- amorphous phase of InGaZnO<sub>4</sub> (270 K/ps quench), O atom (bonded to 1 In, 1 Ga and 2 Zn; 3.98 Å from the defect) at interstitial H (charge -1; as H on metal; nearest metals Zn at 1.6 Å, In at 2.1 Å, Ga at 2.3 Å, Ga at 2.9 Å and Ga at 3.0 Å): DFT (r2SCAN) (remark: such values missed their lab check; a learned potential made the glass; usually not the lowest form at this charge) C_Q(¹⁷O) 1.85 MHz, quadrupolar asymmetry parameter η<sub>Q</sub> 0.66